Calculated properties

ZnSi2O5 in Pnnm
functional: r²SCAN
theoretical density: 3.82 g/cm3
energy relative to competing phases: 264 meV/atom
cohesive energy (E_coh): 5.55 eV atom⁻¹